Simulation summary

Task: estimate the PBE0 result for ordered Al0.5Ga0.5P0.25As0.5Sb0.25 (space group P1) (remark: doubtful: it includes the strain energy of another functional's geometry).
Answer: ΔE_mix vs. I-4 Ga4PAs2Sb and I-4 Al4PAs2Sb 2.652 meV per atom